Computed values

compound & space group & theory & near-Fermi-level density of states (DOS, window half-width ≈ 0.4 eV) [states/eV per atom] \\
\hline
ReMo3S5Se3 & Pm & DFT-PBE & 0.252 \\